Calculated properties

Q: What does rev-vdW-DF2//r2SCAN+rVV10 give for the reaction O-SiH3* + H2O2 → O-SiH2(OH)* + H2O (oxidant's insertion; following O-H* + SiH3(NiPr2) → O-SiH3* + HNiPr2; the grafted Si is bonded to one O of the surface) on α-cristobalite SiO2(101) with 4.9 Q3 silanols (single Si-OH) per nm² (surface cell area 1.63 nm²) (remark: not checked against measurements)?
A: The pre-reaction adsorption energy, negative when bound is -0.65 eV, the energy of the separated products relative to the separated reactants is -4.78 eV, the product-complex energy relative to the separated reactants (products adsorbed, not yet desorbed) is -5.24 eV and the product desorption energy is 0.46 eV.